DFT results

YAuSnSeS$_{2}$ (Cmcm, orthorhombic) by r2SCAN+rVV10 => m$_{h}$* along b 0.22 m_e, effective mass of holes in the a direction 0.25 m_e, hole effective mass along the c axis 1.5 m_e